First-principles data

- C9H9NO3S (space group P-1, no. 2): r2SCAN+rVV10 average Bader charge of C 0.16 e, average Bader charge of H 0.09 e, average Bader charge of O -1.31 e, average Bader charge of N -1.42 e, average Bader charge of S 3.11 e
- Y6Ir5Al7 (space group P63/mcm, no. 193): r2SCAN average Bader charge of Y 1.58 e, average Bader charge of Ir -3.51 e, average Bader charge of Al 1.15 e
- C20H18N4 (space group P-1, no. 2): r2SCAN+rVV10 average Bader charge of C 0.20 e, average Bader charge of H 0.06 e, average Bader charge of N -1.30 e
- La2V2N3 (space group C2/m, no. 12): r2SCAN average Bader charge of La 1.34 e, average Bader charge of V 1.26 e, average Bader charge of N -1.73 e
- MgPtTaO6 (space group P42nm, no. 102): r2SCAN average Bader charge of Mg 1.77 e, average Bader charge of Pt 1.90 e, average Bader charge of Ta 3.03 e, average Bader charge of O -1.12 e
- Mo2Ni9Zn (space group P4/mmm): r2SCAN average Bader charge of Mo 0.76 e, average Bader charge of Ni -0.20 e, average Bader charge of Zn 0.30 e
- Ti3Rh2Cu (space group P4/mmm, no. 123): r2SCAN average Bader charge of Ti 1.38 e, average Bader charge of Rh -1.49 e, average Bader charge of Cu -1.15 e
- Rb2NaGaO3 (space group C2/m): r2SCAN average Bader charge of Rb 0.82 e, average Bader charge of Na 0.86 e, average Bader charge of Ga 1.79 e, average Bader charge of O -1.43 e
- Sc5TeSe4 (space group Immm): r2SCAN average Bader charge of Sc 1.56 e, average Bader charge of Te -1.45 e, average Bader charge of Se -1.59 e
- Co3MnO8 (space group P63mc, no. 186): r2SCAN+U average Bader charge of Co 1.68 e, average Bader charge of Mn 2.02 e, average Bader charge of O -0.88 e
- VCuZn (space group Cmme, no. 67): r2SCAN average Bader charge of V 0.35 e, average Bader charge of Cu -0.39 e, average Bader charge of Zn 0.04 e
- KSc(C2O4)2·2H2O (space group P6222, no. 180): r2SCAN+rVV10 average Bader charge of K 0.90 e, average Bader charge of Sc 2.18 e, average Bader charge of H 0.62 e, average Bader charge of C 1.75 e, average Bader charge of O -1.25 e
- Ba2(BO3)Br (space group P-3m1, no. 164): r2SCAN average Bader charge of Ba 1.59 e, average Bader charge of B 2.39 e, average Bader charge of O -1.59 e, average Bader charge of Br -0.81 e
- Ba5Fe4S11 (space group Pmn21, no. 31): r2SCAN+rVV10 average Bader charge of Ba 1.51 e, average Bader charge of Fe 1.16 e, average Bader charge of S -1.11 e
- C10H8AgN3O2 (space group P2/c, no. 13): r2SCAN+rVV10 average Bader charge of Ag 0.62 e, average Bader charge of C 0.20 e, average Bader charge of O -0.64 e, average Bader charge of N -0.71 e, average Bader charge of H 0.09 e
- Mg2PdAu (space group P4/mmm, no. 123): r2SCAN average Bader charge of Mg 1.60 e, average Bader charge of Pd -1.48 e, average Bader charge of Au -1.73 e